At the anisotropic Eliashberg theory in PBEsol level, Zr5NbC5 in C2/m shows a superconducting transition temperature from anisotropic Eliashberg theory of 0.3 K.
According to anisotropic Eliashberg theory in PBEsol, TiMn2 in P63/mmc has a superconducting transition temperature from anisotropic Eliashberg theory of 12.2 K.